DFT results

We ran r2SCAN+rVV10//rev-vdW-DF2 on the BF3/Mo(111) adsorption system (remark: the same calculation in rev-vdW-DF2 missed its lab check) and found that its adsorption energy (negative if bound) is -1.47 eV and its formation energy (against HF(g), BH3(g) and H2(g)) is -5.76 eV.
We ran r2SCAN+rVV10 on dicobalt hexacarbonyl tert-butylacetylene adsorbed on bare anatase TiO2(101) (coverage 0.52 per nm², intact) (remark: not checked against measurements) and found that its adsorption energy (negative if bound) is -1.26 eV.
We ran optB88-vdW//rev-vdW-DF2 on Ru(acac)2(CO)2 adsorbed on Ru(0001) precovered with 5.7 NH per nm² (1.59 nm² cell, acac: acetylacetonate) (remark: the same calculation in rev-vdW-DF2 missed its lab check on clean surfaces) and found that its adsorption energy (negative if bound) is -2.17 eV and its change in adsorption energy from the clean surface (positive if weaker) is 0.59 eV.
We ran HSE06-D3//r2SCAN+rVV10 on atomic Cl adsorbed on fluorinated bixbyite Y2O3(111), with 3.1 bridging F per nm² (coverage 0.52 per nm²) (remark: not checked against measurements; the program warned about an electronic state; a self-trapped state could be lower; the gap nearly closes, so it's sensitive to the cell and method) and found that its adsorption energy (negative if bound) is -1.52 eV and its adsorption energy (against half a free Cl2 molecule) is -0.21 eV.
We ran optB88-vdW//rev-vdW-DF2 on MoO2Cl2* on Si-terminated tetragonal MoSi2(112) with Cl* preadsorbed at 8.1 nm⁻² (1.24 nm² cell) (remark: the same calculation in rev-vdW-DF2 missed its lab check on clean surfaces; the surface itself rearranges; the layer rearranges into a higher form than its reference, and a lower one may exist; it may split as it lands; the layer has a lower arrangement that the search missed; may include a further rebuilding of the surface) and found that its adsorption energy (negative if bound) is -1.12 eV.
We ran optB88-vdW//rev-vdW-DF2 on CH3Br on tetragonal WSi2(112) with Si termination (remark: the same calculation in rev-vdW-DF2 missed its lab check) and found that its adsorption energy (negative if bound) is -0.46 eV and its formation energy (against CH4(g), HBr(g) and H2(g)) is 0.27 eV.
We ran r2SCAN+rVV10 on LaCp3 adsorbed on bare Cu(111) (coverage 1.14 per nm², intact) (remark: this method missed its lab check; at best metastable, as a reacted form is lower in r2SCAN+rVV10) and found that its adsorption energy (negative if bound) is -1.28 eV.
When SiFI3 adsorbed on Si-terminated NiSi2(111) is calculated with optB88-vdW//rev-vdW-DF2 (remark: the same calculation in rev-vdW-DF2 missed its lab check), the adsorption energy (negative if bound) is -0.81 eV and the formation energy (against HF(g), SiH4(g), HI(g) and H2(g)) is -4.08 eV.
When HfCl4(ads) on TiN(111) with NH termination, one NH on every next nitrogen lattice site (coverage 1.08 per nm², intact) is calculated with rev-vdW-DF2 (remark: not checked against measurements; an idealized termination), the adsorption energy (negative if bound) is -1.31 eV.
When WF6 adsorbed on monolayer WS2 (freestanding) (coverage 0.72 per nm², intact) is calculated with HSE06-D3//r2SCAN+rVV10 (remark: not checked against measurements), the adsorption energy (negative if bound) is -0.46 eV.
We ran RPBE-D3//r2SCAN+rVV10 on Ti(NMe2)4 adsorbed on β-Si3N4(0001) with 6.0 OH and 6.0 NH per nm² (coverage 0.67 per nm², intact) (remark: not checked against measurements; the surface is metastable, as it has a lower form; at best metastable, as a reacted form is lower in r2SCAN+rVV10) and found that its adsorption energy (negative if bound) is -0.87 eV.
We ran r2SCAN+rVV10//rev-vdW-DF2 on SiCl3F adspecies on the Si termination of CoSi2(111) (remark: the same calculation in rev-vdW-DF2 missed its lab check) and found that its adsorption energy (negative if bound) is -0.40 eV and its formation energy (against HF(g), SiH4(g), HCl(g) and H2(g)) is -4.27 eV.
When NEt3 adsorbed on bare monoclinic WO3(001) (coverage 0.92 per nm², intact) is calculated with r2SCAN+rVV10 in VASP, the adsorption energy (negative if bound) is -0.88 eV.
We ran ωB97M-V//r2SCAN+rVV10 on NMe3 adsorbed on diamond(100)-(2×1), with one H on each dimer atom (coverage 0.99 per nm², intact) (remark: not checked against measurements) and found that its adsorption energy (negative if bound) is -0.44 eV.
We ran rev-vdW-DF2//r2SCAN+rVV10 on the AlCl3/NiO(100) adsorption system with a bare substrate (coverage 0.73 per nm², intact) (remark: not checked against measurements; no Hubbard U; counts from the monomer, though the vapour can be largely dimers) and found that its adsorption energy (negative if bound) is -2.72 eV.
We ran RPBE-D3//r2SCAN+rVV10 on tricarbonyl(1,3-cyclohexadiene)ruthenium adsorbed on α-cristobalite SiO2(101) with 4.9 single silanols per nm² (coverage 0.61 per nm², intact) (remark: the same calculation in r2SCAN+rVV10 missed its lab check) and found that its adsorption energy (negative if bound) is -0.58 eV.
When atomic F adsorbed on bare Ag(111) (coverage 0.87 per nm²) is calculated with r2SCAN+rVV10 (remark: this method missed its lab check), the adsorption energy (negative if bound) is -3.78 eV and the adsorption energy (against half a free F2 molecule) is -2.92 eV.
We ran r2SCAN+rVV10 on B2H6 adsorbed on bare Ge(100), with buckled dimers (p(2×2)) (coverage 0.78 per nm², intact) (remark: this method missed its lab check; at best metastable, as a reacted form is lower in r2SCAN+rVV10) and found that its adsorption energy (negative if bound) is -0.38 eV.
We ran RPA+rSE@PBEsol//r2SCAN+rVV10 on acetic acid adsorbed on fluorinated monoclinic HfO2(001), with 7.6 bridging F per nm² (coverage 0.95 per nm², intact) (remark: not checked against measurements; one of several forms of this termination; the surface is metastable, as it has a lower form) and found that its adsorption energy (negative if bound) is -1.64 eV.
We ran r2SCAN+rVV10 on NH3 adsorbed on bare zinc-blende ZnS(110) (coverage 0.82 per nm², intact) (remark: this method missed its lab check) and found that its adsorption energy (negative if bound) is -1.30 eV.
When Al(CH3CH(CH2)CH3)3 adsorbed on Al-terminated θ-CuAl2(001) precovered with 1.6 dmap per nm² (1.83 nm² cell, dmap: 1-dimethylamino-2-propoxide) is calculated with RPBE//rev-vdW-DF2 (remark: the same calculation in rev-vdW-DF2 missed its lab check on clean surfaces; an adsorbed state may be short-lived; only a state on top of the layer, and a chemisorbed one may have been missed; it may split as it lands), the adsorption energy (negative if bound) is 0.72 eV.
When GaCl3 adsorbed on the clean β-Ga2O3(010) surface (coverage 0.73 per nm², intact) is calculated with rev-vdW-DF2//r2SCAN+rVV10 (remark: not checked against measurements; counts from the monomer, though the vapour can be largely dimers; the surface is metastable, as it has a lower form; at best metastable, as a reacted form is lower in r2SCAN+rVV10), the adsorption energy (negative if bound) is -2.40 eV.
When TaF5 on O-precovered Ir(111) (quarter monolayer, fcc hollows, 2×2 periodicity) (coverage 0.98 per nm², intact) is calculated with vdW-DF2 (remark: not checked against measurements; counts from the monomer, though the vapour can be largely dimers; a bond of the surface opens), the adsorption energy (negative if bound) is -0.95 eV.
When CpH/Pt(111) is calculated with rev-vdW-DF2 (remark: this method missed its lab check), the adsorption energy (negative if bound) is -2.37 eV and the formation energy (against CH4(g) and H2(g)) is 3.63 eV.
When InMe3 adsorbed on Si(100)-(2×1), with one OH and one H on each dimer, and every OH on the same side of the row (coverage 0.85 per nm², intact) is calculated with rev-vdW-DF2//r2SCAN+rVV10 (remark: not checked against measurements), the adsorption energy (negative if bound) is -0.76 eV.
When B2H6 on an a-Al2O3 slab with a surface density of 7.2 F per nm² (coverage 0.90 per nm², intact) is calculated with r2SCAN+rVV10 (remark: not checked against measurements; one small patch, and a learned potential made the glass; the surface is metastable, as it has a lower form), the adsorption energy (negative if bound) is -0.57 eV.
We ran ωB97M-V//r2SCAN+rVV10 on N2O adsorption on isolated single-layer h-BN without a substrate (coverage 0.74 per nm², intact) (remark: not checked against measurements) and found that its adsorption energy (negative if bound) is -0.19 eV.
When AlMe3 adsorbed on AlN(0001), with NH2 on three in four of the top Al atoms and NH3 on the rest (coverage 1.00 per nm², intact) is calculated with RPBE-D3//r2SCAN+rVV10 (remark: not checked against measurements; the slab has an unscreened polarization field; counts from the monomer, though the vapour can be largely dimers), the adsorption energy (negative if bound) is -1.02 eV.
We ran optB88-vdW//rev-vdW-DF2 on CH3OH adsorbed on CO-precovered Rh(111) with 9.9 CO per nm² (1.01 nm² cell) (remark: the same calculation in rev-vdW-DF2 missed its lab check on clean surfaces) and found that its adsorption energy (negative if bound) is -0.78 eV and its change in adsorption energy from the clean surface (positive if weaker) is -0.08 eV.
We ran HSE06-D3//r2SCAN+rVV10 on atomic fluorine adsorbate on unpassivated GaP(110) (coverage 0.80 per nm²) (remark: the same calculation in r2SCAN+rVV10 missed its lab check) and found that its adsorption energy (negative if bound) is -3.41 eV and its adsorption energy (against half a free F2 molecule) is -2.63 eV.
When SiF4 on the silicon-terminated PtSi(011) surface, Miller index referred to axes b < a < c is calculated with RPBE//rev-vdW-DF2 (remark: the same calculation in rev-vdW-DF2 missed its lab check), the adsorption energy (negative if bound) is 0.10 eV and the formation energy (against HF(g), SiH4(g) and H2(g)) is -4.53 eV.
When AlMe2(OiPr) adsorbed on bare bixbyite In2O3(111) (coverage 0.56 per nm², intact) is calculated with ωB97M-V//r2SCAN+rVV10 (remark: not checked against measurements; counts from the monomer, though the vapour can be largely dimers; at best metastable, as a reacted form is lower in r2SCAN+rVV10), the adsorption energy (negative if bound) is -3.30 eV.